DFT results

ScBiS3 (P-1), P-1 order with 75% unlike pairs by WC (remark: doubtful: it includes the strain energy of another functional's geometry) => energy difference ΔE with respect to the P21/m ordered configuration 35.10 meV atom⁻¹
CdSnSTe (R3m) by r2SCAN-L (remark: doubtful: it includes the strain energy of another functional's geometry) => energy difference ΔE with respect to the P21/m ordered configuration -0.116 meV atom⁻¹
Sc₃AlN₄ (C2/m) by rev-vdW-DF2 (remark: doubtful: it includes the strain energy of another functional's geometry) => energy difference ΔE with respect to the P21/m ordered configuration 12.81 meV atom⁻¹
Mo₂SSe₃ (Cm) by PET-OMAD-S+D3(BJ) (machine-learned potential) => energy difference ΔE with respect to the P21/m ordered configuration 0.394 meV atom⁻¹